Computed values

Compound	Functional	Remark	0 K dissociation energy [eV]
gas-phase dissociation Ti(OMe)4(SMe2)⁻ → Ti(OMe)3(SMe2)⁻ (as loosely held pieces) + OCH3	ωB97M-V//ωB97X-D3(BJ)	not checked against measurements	4.32